Computed values

[PBE0-D3(BJ)//ωB97X-D3(BJ)] gaseous BF3(NH3), name: amminetrifluoroboron (remark: not checked against measurements): vertical ionization energy = 12.90 eV, adiabatic ionization energy (the cation is in loosely held pieces) = 10.56 eV
[HSE06 on r2SCAN geometries] amorphous InGaZnO4 (cooled at 3 K/ps), O atom (bonded to 1 Ga and 2 Zn; 3.63 Å from the defect) at interstitial H (charge -1; as a hydroxyl; nearest metals Ga at 2.4 Å, In at 2.4 Å, Zn at 2.4 Å, In at 2.7 Å and Ga at 3.4 Å) (remark: such values missed their lab check; a learned potential made the glass; metals trap two of the electrons, and in HSE06 such forms are almost never as stable as charge +1; includes a lasting rearrangement of the glass): quadrupole coupling C_Q of ¹⁷O = 3.19 MHz
[DFT (PBEsol)] C substituting for Si at the coincidence interface of Si-terminated NiSi2(111) with Ti-terminated TiN(111), one solute atom per 0.88 nm², matched at 7:12 surface cells, rotated by 10.9°, TiN strained by -2.8% and -2.8% (remark: not checked against measurements; an idealized interface, with no sites tried inside the TiN): segregation energy from a substitutional site in bulk NiSi2 (negative if bound) (most stable site) = -2.21 eV
[PBEsol + dilute-defect thermodynamics] Si3Ti5 in P6_3/mcm, No. 193, 0.2 at.% excess Si (remark: the same calculation in r2SCAN missed its lab check on diffusion in compounds): effective activation energy at 300 °C of diffusion by the Ti vacancy, formation plus migration (in the basal plane) = 5.03 eV, effective activation energy at 300 °C of diffusion by the divacancy, formation plus migration (in the basal plane) = 6.87 eV
[DD-PBE0] chlorine interstitial defect in a-In-Zn-O, In/Zn = 1/3, at a site where it rests at charge -1 as a chloride ion, with Cl bonded to Zn at 2.23 Å, Zn at 2.63 Å, Fermi level at the conduction band minimum, against ½Cl2 (remark: a learned potential made the glass; not checked against measurements; one site in one model): formation energy (charge -1) = -0.51 eV
[HSE06 on r2SCAN geometries] In-Ga-Zn oxide (amorphous, 2:3:1 metal atomic ratio), Zn atom (neighbours O at 1.93, 1.93, 2.03 and 2.10 Å; nearest metal Ga at 2.74 Å; 2.23 Å from the defect) at an O vacancy (charge +1; the missing O was bonded to 2 In, 1 Ga and 1 Zn; nearest metals In at 1.9 Å, Zn at 2.2 Å, In at 2.4 Å, Ga at 2.6 Å and Ga at 3.7 Å) (remark: a learned potential made the glass; it may ionize in a larger cell; this form is never the stable one in HSE06): net s spin on the atom (in its PAW sphere) = 0.006 electrons, net p spin on the atom (in its PAW sphere) = 0.005 electrons, net d spin on the atom (in its PAW sphere) = 0.007 electrons
[DFT (PBEsol)] Be-alloyed rock-salt MgO containing 1 Be in place of Mg per 16 formula units, (001) film at +1% biaxial strain, space group Cm, pseudocubic axes a ≤ b, single domain at 0 K and fixed strain (remark: not checked against measurements; r2SCAN+rVV10 missed a lab check of how strain shifts anatase's soft mode; r2SCAN+rVV10 misses the rise in permittivity seen in real (Be,Mg)O films): polarization induced by 1 MV/cm (normal to the film, in the softer sense) = 0.78 μC/cm², energy density stored at 1 MV/cm (normal to the film, in the softer sense) = 0.39 J/cm³
[DFT (PBEsol)] Ge-I, Al in an interstitial position (Al_i), charge +1 (remark: from a small supercell, whose images affect the defect strongly): distance from Al to Ge (the 4 nearest Ge) = 2.61 Å, distance from Al to Ge (the 5th to 10th nearest Ge) = 2.89 Å
[RPBE//rev-vdW-DF2] Al(CH3)ClF adsorbed on Al-terminated Al3Ti(110) (remark: the same calculation in rev-vdW-DF2 missed its lab check on binding energies): harmonic free energy of adsorption at 10 Pa (200 °C) = 0.27 eV, harmonic free energy of adsorption at 10 Pa (300 °C) = 0.53 eV, harmonic free energy of adsorption at 10 Pa (400 °C) = 0.80 eV
[RPBE on rescaled r2SCAN geometries] Cu in Fm-3m, No. 225, substitutional Si-F pair (both on Cu sites), 108-site supercell, 1.80 Å apart, on lattice sites 2.53 Å apart, sharing 4 host neighbours (remark: the same calculation in r2SCAN missed its lab check on indium's pairs in Cu and Ag): binding energy (positive if they attract) = 0.011 eV
[ωB97M-V/SMD//B3LYP-D4 with no outer waters] Cr(C6H5N3)(H2O)5³⁺ (aq), octahedral, quartet, ligand bound by 1 ring N, protonated at ring N; ligand, in any protonation state: benzotriazole: intrinsic atomic orbital charge on Cr = 1.59 e, intrinsic atomic orbital charge on the benzotriazole ligand = 0.31 e, mean intrinsic atomic orbital charge per water ligand = 0.22 e, intrinsic atomic orbital charge on the most positive H = 0.458 e, spin population on Cr = 2.96
[spin-polarized r2SCAN+rVV10 on geometries relaxed without spin] a shorted capacitor of wurtzite Al0.75Sc0.25N (0001) between Ti-ended TiB2(0001) electrodes, 8 cation planes thick, ordered alloy with zigzag chains of the rarer cation, AlB2-type TiB2 strained to fit the film, abrupt single-domain model (remark: the same calculation in HSE06 missed its lab check; the electrode is strained by up to 6.8%): electron barrier (interface that the polarization points away from) = 1.21 eV, electron barrier (interface that the polarization points toward) = 1.65 eV, hole barrier (interface that the polarization points away from) = 2.98 eV, hole barrier (interface that the polarization points toward) = 2.54 eV
[RPBE//rev-vdW-DF2] reaction C2H4* + O* → CH2CH* + OH* on the Pt(111) surface (remark: not checked against measurements): reaction energy (each species adsorbed separately) = 0.10 eV
[PBE0-D3(BJ)//ωB97X-D3(BJ)] fragmentation of an isolated VO(NH2) molecule into VO⁻ and NH2 upon electron attachment (remark: not checked against measurements): thermochemical threshold energy at 0 K = 2.23 eV
[r2SCAN+rVV10 on r2SCAN geometries] low-density a-SiO2 with one extra In atom, charge 0, mean over cells' lowest sites (remark: not checked against measurements; the glass is a bond-switching model): solution energy (against bulk In) = 2.05 eV, solution energy (against a free In atom) = -0.60 eV
[HSE06-D3(BJ)//r2SCAN+rVV10] HfF4(100), reaction Hf* + 4 F* + 2 CF3COOH(g) → Hf vacancy + HfF2(CF3COO)2(g) + 2 HF(g) at a top Hf atom (originally bonded to 6 F), 1.52 nm² cell (remark: r2SCAN+rVV10 missed its lab check on which materials etch): overall reaction energy per atom removed = 3.64 eV
[RPBE ΔSCF on r2SCAN+rVV10 geometries] adsorbate-free W (110) facet, C atom (bonded to H, O and C, and to 2 W of the surface) of intact adsorbed MeCHO, coverage 0.88 per nm² (remark: not checked against measurements): core-level C 1s binding-energy shift (relative to C bonded to H, O and C in gaseous MeCHO, after adding the adsorbate-free surface's work function) = -3.47 eV
[ωB97M-V/C-PCM//B3LYP-D4] the aqueous cleavage of the In-O bond of InF2(H2O)-OIn(OH)2(H2O) (a cluster model of In2O3) by F⁻, 3 further explicit waters, etchant at 1 mol/L, a path on which the metal first binds the new group (remark: this method missed its lab check; the change with temperature is unreliable; the metal has fewer neighbors than in many solids, so may react far more easily than its film; the metal may hold too few waters; ωB97M-V's barriers on metals are below measured ones; forms with a further bridge, which can be much lower, were left out): log10 of the Eyring rate per bond in s⁻¹ (80 °C, 1 mol/L of etchant) = 3.7
[PBE0-D3(BJ)//ωB97X-D3(BJ)] gas-phase dissociative ionization e⁻ + SnMe2I → SnMeI⁺ + CH3 + 2 e⁻ (remark: not checked against measurements): thermochemical threshold energy at 0 K = 9.56 eV
[r2SCAN+rVV10] hydrogen-free silicon oxycarbide glass with 9 atomic percent carbon (simulated as Si42C10O64), reaction Si-C + NH3 → Si-NH2 + H-C of one molecule with one Si-C bond, at one 1.97 Å bond picked as typical, with the attacked Si bonded to 3 O and 1 C, and the leaving C to 4 Si at angles of 100°, 110° and 111° to the bond (remark: this method missed its lab check on reaction energies; the glass is a bond-switching model; other bonds change too): free energy of reaction (each gas at 1 bar, 25 °C) = 0.96 eV, free energy of reaction (each gas at 1 bar, 400 °C) = 1.66 eV, free energy of reaction (each gas at 1 bar, 900 °C) = 2.57 eV
[r2SCAN+rVV10 with HSE06 band edges] alpha-OSn in P4/nmm, No. 129, Zr dopant on a Sn site (ZrSn), in the growth that favours it most, with chemical potentials relative to the elements of -5.56 eV for Zr and 0 eV for Sn (remark: an unsure finite-size correction; not checked against measurements): formation energy with Fermi level at valence band top (charge +1) = 2.90 eV, formation energy with Fermi level in mid gap = 3.04 eV
[r2SCAN with HSE06 band edges] zinc-blende GeSi, Pd in an interstitial position (Pd_i) (remark: a lower state may be missing; a further charge may be stable): only stable charge = 0.00 e
[DD-RSH-CAM] zinc-blende AsGa, Ir dopant on a Ga site (IrGa): distance from the Ir atom to its nearest neighbour, As (charge +2) = 2.37 Å, displacement of the Ir atom from the lattice site (charge +2) = 0.08 Å, distance from the Ir atom to its nearest neighbour, As (charge +1) = 2.37 Å, displacement of the Ir atom from the lattice site (charge +1) = 0.03 Å, distance from the Ir atom to its nearest neighbour, As (charge 0) = 2.36 Å, displacement of the Ir atom from the lattice site (charge 0) = 0.22 Å
[transition-state theory on r2SCAN+rVV10] amorphous HfO2 with 6.7 OH per nm², (cyclopentadienyl)tris(dimethylamido)hafnium adsorbed on a full inhibitor layer of pivalic acid (bound by tBuCOOH + OH* → C5H9O2* + H2O; 3.3 per nm²), 1.19 nm² cell, gas at 10 Pa (remark: not checked against measurements; one patch of a glass that a learned potential made; with estimated vibrations): log10 of the equilibrium fractional coverage by the intact molecule, ignoring reactions (250 °C) = -9.7